Simulation summary

Ta2Sn2O7 in P1
functional: r²SCAN+rVV10
remark: with spin-orbit coupling
energy above competing phases: 51 meV/atom

Al16PtPb7Se16S16 in C2
functional: HSEsol
energy above competing phases: 42 meV/atom